When the reaction Mo((CH3)3CN)(N(CH3)2)* → Mo((CH3)3CN)* + N(CH3)2* on Mo(321) is calculated with harmonic transition-state theory on optB88-vdW//rev-vdW-DF2 (remark: the same calculation in rev-vdW-DF2 missed its lab check on barriers; a ligand is bound by another atom than usual), the log₁₀ of the forward rate constant k_f (s⁻¹) at 200 °C is 4.7, the log₁₀ of the forward rate constant k_f (s⁻¹) at 300 °C is 6.2 and the log₁₀ of the forward rate constant k_f (s⁻¹) at 400 °C is 7.3.

When conversion of the ring species cyclo[CH2CH2CH2CH2CH2CH2CH2CH]* to cyclo[CH2CH2CH2CH2CH2CH2CHCH]* with release of H* onto Ru(0001) is calculated with harmonic transition-state theory on r2SCAN+rVV10//rev-vdW-DF2 (remark: the same calculation in rev-vdW-DF2 missed its lab check on barriers), the log₁₀ of the forward rate constant k_f (s⁻¹) at 200 °C is 12.2, the log₁₀ of the forward rate constant k_f (s⁻¹) at 300 °C is 12.4, the log₁₀ of the forward rate constant k_f (s⁻¹) at 400 °C is 12.6 and the log10 of the reverse rate constant in s⁻¹ at 300 °C, per site at unit coverages is 4.7.